{"formula": "C₆H₁₁F₆N₂P", "sg": "P2₁/c, #14", "case": "at p = 2 GPa", "xc": "HSE06+D3(BJ)", "remark": "without LO-TO splitting", "highest Γ-point phonon frequency [cm-1]": 3359}
{"formula": "SrPb5Te6", "sg": "C2/m", "xc": "PET-MAD-S 1.6 (machine-learned potential)", "remark": "without LO-TO splitting", "highest Γ-point phonon frequency [cm-1]": 122}
{"formula": "C₁₆H₆N₄O₄", "sg": "P2₁, #4", "xc": "HSE06+D3(BJ)", "remark": "without LO-TO splitting", "highest Γ-point phonon frequency [cm-1]": 3287}
{"formula": "Cs₃Cl₂Br", "sg": "P6̄m2, #187", "case": "uniaxial strain ∥ [0001]: -0.8%", "xc": "PBEsol", "remark": "without LO-TO splitting", "highest Γ-point phonon frequency [cm-1]": 144}
{"formula": "MnNi₆Ga", "sg": "P4/mmm, #123", "xc": "PBEsol", "remark": "without LO-TO splitting", "highest Γ-point phonon frequency [cm-1]": 296}
{"formula": "HfIrAu", "sg": "Cmcm", "xc": "PBEsol", "remark": "without LO-TO splitting", "highest Γ-point phonon frequency [cm-1]": 202}
{"formula": "NiAuCu₂In₈", "sg": "I4/mmm, #139", "xc": "PBEsol", "remark": "without LO-TO splitting", "highest Γ-point phonon frequency [cm-1]": 191}
{"formula": "hafnium silicon selenide (HfSiSe)", "sg": "P4/nmm, #129", "xc": "r2SCAN", "remark": "without LO-TO splitting", "highest Γ-point phonon frequency [cm-1]": 340}